First-principles data

HfO2 (amorphous, bare surface), reaction [C4H9S]* + Ru(tmm)(CO)3 → [C4H9S]Ru(tmm)(CO)2* + CO (Ru(tmm)(CO)3 = tricarbonyl(trimethylenemethane)ruthenium) at a full inhibitor layer of butanethiol (bound by BuSH → C4H9S* + H*; 0.8 per nm²), simulation cell cross-section 1.19 nm²
functional: r²SCAN+rVV10
remark: not checked against measurements; one patch of a glass that a learned potential made
reaction energy before product desorption, relative to the separated reactants: -0.43 eV
ΔE, separated reactants → separated products: -0.18 eV

bare TiN(100) surface, reaction Mo(CO)6 → Mo(CO)5* + CO* at a full inhibitor layer of butanoic acid (bound by nPrCOOH → C4H7O2* + ½ H2; 5.6 per nm²), 1.78 nm² surface unit cell, gas-phase pressure of 10 Pa
functional: transition-state theory on r²SCAN+rVV10
remark: not checked against measurements; from a constrained structure, not a true saddle; its electronic state is in doubt; with estimated vibrations
kB T² d ln k/dT for the reaction from the adsorbed state at 250 °C: 4.53 eV
base-10 logarithm of the unimolecular rate constant from the adsorbed state in s⁻¹ at 250 °C: -33.0
log10 of the reaction probability at 250 °C: -45.9